Simulation summary

r2SCAN on r2SCAN+rVV10 geometries predicts that the reaction Si-CH3 + H2O → Si-OH + CH4 of one molecule with one Si-CH3 bond in porous carbon-doped oxide (SiCOH) with a methyl-to-silicon ratio of 2:3 (Si27C18O45H54 supercell) (a single 1.84 Å bond, picked for its low product energy, between the attacked Si (bound to 3 O, 1 C) and the leaving C (bound to 3 H, 1 Si, angles to the bond 110°, 111°, 111°)) (remark: not checked against measurements; the glass is a bond-switching model) has a relative energy ΔE of the reactant complex (free gas + empty glass = 0) of -0.11 eV. rev-vdW-DF2 on r2SCAN+rVV10 geometries gives the reaction Si-CH3 + CH3OH → Si-OCH3 + CH4 of one molecule with one Si-CH3 bond in hydrogenated amorphous silicon carbon nitride (SiCN:H) with 39 at.% H (model composition Si36N22C28H54) (scission of a representative 1.86 Å bond, with 3 N and 1 C around the attacked silicon and 3 H and 1 Si around the leaving carbon, whose other bonds lie 109°, 112° and 113° from it) (remark: not checked against measurements; the glass is a bond-switching model) a relative energy ΔE of the reactant complex (free gas + empty glass = 0) of -0.57 eV.